Computed values

Q: What does ωB97M-V without VV10//ωB97X-D3(BJ) give for gaseous Mo(NMe2)2 (name: bis(dimethylamido)molybdenum) (remark: not checked against measurements)?
A: The electronic contribution to the mean static polarizability is 19.4 Å³.

Task: estimate the ωB97M-V without VV10//ωB97X-D3(BJ) result for gaseous WOI2 (name: diiodooxotungsten) (remark: not checked against measurements).
Answer: electronic contribution to the mean static polarizability 17.1 Å³

Task: estimate the ωB97M-V without VV10//ωB97X-D3(BJ) result for gaseous SiBr(NMe2)2 (name: bromobis(dimethylamido)silicon) (remark: not checked against measurements).
Answer: electronic contribution to the mean static polarizability 18.3 Å³

Q: What does ωB97M-V without VV10//ωB97X-D3(BJ) give for gaseous ReO2(OMe) (name: methoxodioxorhenium) (remark: not checked against measurements)?
A: The electronic contribution to the mean static polarizability is 9.30 Å³.

Q: What does ωB97M-V without VV10//ωB97X-D3(BJ) give for gaseous Ru(NMe2)2 (name: bis(dimethylamido)ruthenium) (remark: not checked against measurements)?
A: The electronic contribution to the mean static polarizability is 18.4 Å³.

Q: What does ωB97M-V without VV10//ωB97X-D3(BJ) give for gaseous Cu(NEt2) (name: (diethylamido)copper) (remark: not checked against measurements)?
A: The electronic contribution to the mean static polarizability is 13.6 Å³.

Q: What does ωB97M-V without VV10//ωB97X-D3(BJ) give for gaseous In(vinyl)2 (name: divinylindium) (remark: not checked against measurements)?
A: The electronic contribution to the mean static polarizability is 14.5 Å³.

Q: What does ωB97M-V without VV10//ωB97X-D3(BJ) give for gaseous InCl3(NH3) (name: amminetrichloroindium) (remark: not checked against measurements)?
A: The electronic contribution to the mean static polarizability is 13.2 Å³.

Q: What does ωB97M-V without VV10//ωB97X-D3(BJ) give for gaseous HfH (name: hafnium monohydride) (remark: not checked against measurements)?
A: The electronic contribution to the mean static polarizability is 13.2 Å³.

Task: estimate the ωB97M-V without VV10//ωB97X-D3(BJ) result for gaseous MoO2(Me-amd)2 (name: bis(N,N'-dimethylacetamidinato)dioxomolybdenum) (remark: not checked against measurements).
Answer: electronic contribution to the mean static polarizability 26.1 Å³

Q: What does ωB97M-V without VV10//ωB97X-D3(BJ) give for gaseous [CuCl]2 (name: copper monochloride dimer) (remark: not checked against measurements)?
A: The electronic contribution to the mean static polarizability is 10.0 Å³.

Task: estimate the ωB97M-V without VV10//ωB97X-D3(BJ) result for gaseous Mg(CF3)2 (name: bis(trifluoromethyl)magnesium) (remark: not checked against measurements).
Answer: electronic contribution to the mean static polarizability 8.16 Å³

Task: estimate the ωB97M-V without VV10//ωB97X-D3(BJ) result for gaseous GeCl(OH) (name: chloro(hydroxo)germanium) (remark: not checked against measurements).
Answer: electronic contribution to the mean static polarizability 7.46 Å³

Q: What does ωB97M-V without VV10//ωB97X-D3(BJ) give for gaseous InMeF2 (name: difluoro(methyl)indium) (remark: not checked against measurements)?
A: The electronic contribution to the mean static polarizability is 6.76 Å³.

Q: What does ωB97M-V without VV10//ωB97X-D3(BJ) give for gaseous SbHMe (name: hydrido(methyl)antimony) (remark: not checked against measurements)?
A: The electronic contribution to the mean static polarizability is 8.83 Å³.

Q: What does ωB97M-V without VV10//ωB97X-D3(BJ) give for gaseous Zn(SMe)2 (name: bis(methanethiolato)zinc) (remark: not checked against measurements)?
A: The electronic contribution to the mean static polarizability is 14.4 Å³.